Computed values

amorphous InGaZnO4, O atom (bonded to 1 Ga and 3 Zn; to 1 Ga and 2 Zn without the defect; 3.57 Å from the defect) at an O vacancy holding one H (charge +1; as H on metal; the missing O was bonded to 1 In, 1 Ga and 2 Zn; nearest metals Ga at 1.9 Å, In at 2.3 Å, Zn at 2.6 Å, Zn at 3.1 Å and In at 3.6 Å) | LAK on r²SCAN geometries (remark: such values missed their lab check; a learned potential made the glass; includes a lasting rearrangement of the glass) | ¹⁷O C_Q: 2.85 MHz